Simulation summary

[r2SCAN] rhombohedral Cr4V3 [#160], spin polarization neglected: volume = 12.0 Å³/atom
[DD-r²SCANH with spin-orbit coupling] tetragonal SnZnLi2S4 [#82]: excess of the least direct gap over the band gap by DD-r2SCANH = 0.00 eV
[r2SCAN] Ag2CdSnSeS3 [Pc]: formation energy = -0.44 eV/atom
[HSE06] triclinic Mo6Gd3LaO24 [#1]: calculated band gap = 4.77 eV
[r2SCAN] NZP-type KZr2As3O12: volume = 16.4 Å³/atom
[r²SCAN+rVV10] Na2Pb3Br8 [R-3m], (10-14) surface: surface energy = 0.23 J/m2
[r²SCAN+rVV10] orthorhombic SnCu2K2Te4 [#42]: volume = 28.9 Å³/atom
[G₀W₀@r²SCAN] calcite-type aluminium orthoborate, start: r²SCAN: least direct gap by G0W0 from r2SCAN = 9.61 eV, excess of the least direct gap over the band gap by G0W0 from r2SCAN = 0.13 eV
[r²SCAN+rVV10] monoclinic Sc5SbSe5 [#12]: net magnetic moment = 0.00 μB/atom
[HSE06] monoclinic Bi2P4O13 [#15]: calculated least direct gap = 6.39 eV
[r2SCAN] InCl3 [C2/m]: calculated band gap = 4.18 eV
[r²SCAN+rVV10] michenerite (PdBiTe), (211)-oriented surface: surface energy = 0.81 J/m2